epsilon-Hf3N2: theory against experiment

Lattice constant a. Calculations give 3.218 Å with PBE, 3.209 Å with r²SCAN and 3.199 Å with r²SCAN+D3(BJ). Measurements give 3.206 Å (ε, X-ray powder diffraction).

Lattice constant c. Calculations give 23.24 Å with r²SCAN+D3(BJ), 23.31 Å with r²SCAN and 23.33 Å with PBE. Experiment gives 23.26 Å (ε, X-ray powder diffraction).